Simulation summary

β-Si₃N₄(0001) (surface groups per nm²: 6.0 Si-H, 6.0 NH), reaction N-H* + RuCp2 → N-Ru(C5H5)* + CpH (RuCp2 = bis(cyclopentadienyl)ruthenium), 10 Pa gas pressure, 1.50 nm² cell by transition-state theory on ωB97M-V//r2SCAN+rVV10 (remark: r2SCAN+rVV10 missed its lab check on sticking probabilities; with estimated vibrations) => base-10 logarithm of the unimolecular rate constant from the adsorbed state in s⁻¹ at 250 °C -19.9
non-crystalline HfO₂ with 6.7 surface OH groups per square nanometer, reaction O-H* + HfCp(OMe)3 → O-Hf(OMe)3* + CpH (HfCp(OMe)3 = (cyclopentadienyl)trimethoxohafnium) at a full inhibitor layer of butanethiol (bound by BuSH + OH* → C4H9S* + H2O; 3.3 per nm²), 10 Pa gas pressure, 1.19 nm² cell by transition-state theory on rev-vdW-DF2//r2SCAN+rVV10 (remark: not checked against measurements; one patch of a glass that a learned potential made; with estimated vibrations) => base-10 logarithm of the unimolecular rate constant from the adsorbed state in s⁻¹ at 250 °C -5.9
pristine Cu(111), reaction Ru(EtCp)(dmpd) → Ru(dmpd)* + EtCp* (Ru(EtCp)(dmpd) = (2,4-dimethylpentadienyl)(ethylcyclopentadienyl)ruthenium) at a full inhibitor layer of butanethiol (bound by BuSH → C4H9S* + ½ H2; 6.1 per nm²), 10 Pa gas pressure, 1.48 nm² cell by transition-state theory on optB88-vdW//r2SCAN+rVV10 (remark: not checked against measurements; a surface atom is drawn up, over an unknown barrier; from a constrained structure, not a true saddle; its electronic state is in doubt; with estimated vibrations) => base-10 logarithm of the unimolecular rate constant from the adsorbed state in s⁻¹ at 250 °C -23.1
bare TiN(100), reaction [C6H6N]* + Mo(CO)6 → [C6H6N]Mo(CO)5* + CO at a full inhibitor layer of aniline (bound by aniline → C6H6N* + ½ H2; 4.5 per nm²), 1.78 nm² cell, gas at 10 Pa by transition-state theory on rev-vdW-DF2//r2SCAN+rVV10 (remark: not checked against measurements; from a constrained structure, not a true saddle; with estimated vibrations) => base-10 logarithm of the unimolecular rate constant from the adsorbed state in s⁻¹ at 250 °C -41.3
(101) face of α-cristobalite (SiO₂) bearing 4.9 chlorine atoms per square nanometer, reaction RuCp2 → Ru(C5H5)* + C5H5* (opening one of the surface's Si-O bonds; RuCp2 = bis(cyclopentadienyl)ruthenium), 10 Pa gas pressure, 1.63 nm² cell by transition-state theory on HSE06-D3(BJ)//r2SCAN+rVV10 (remark: r2SCAN+rVV10 missed its lab check on sticking probabilities; other bonds change too; with estimated vibrations) => base-10 logarithm of the unimolecular rate constant from the adsorbed state in s⁻¹ at 250 °C -45.1
bare W(110), reaction Hf(NEtMe)4 → Hf(NEtMe)3* + NEtMe* (Hf(NEtMe)4 = tetrakis(ethylmethylamido)hafnium) at a full inhibitor layer of aniline (bound by aniline → C6H6N* + ½ H2; 2.7 per nm²), 1.48 nm² cell, gas at 10 Pa by transition-state theory on optB88-vdW//r2SCAN+rVV10 (remark: not checked against measurements; from a constrained structure, not a true saddle; the inhibitors move aside, over an unknown barrier; with estimated vibrations) => base-10 logarithm of the unimolecular rate constant from the adsorbed state in s⁻¹ at 250 °C -22.4
pristine Ru(0001), reaction [C5H14NSi]* + RuCpEt(CO)2 → Et* + [C5H14NSi]Ru(C5H5)(CO)2* (RuCpEt(CO)2 = dicarbonyl(cyclopentadienyl)(ethyl)ruthenium) at a full inhibitor layer of (dimethylamino)trimethylsilane (bound by SiMe3(NMe2) → SiC5H14N* + ½ H2; 1.9 per nm²), 10 Pa gas pressure, 1.57 nm² cell by transition-state theory on rev-vdW-DF2//r2SCAN+rVV10 (remark: not checked against measurements; from a constrained structure, not a true saddle; with estimated vibrations) => base-10 logarithm of the unimolecular rate constant from the adsorbed state in s⁻¹ at 250 °C -21.0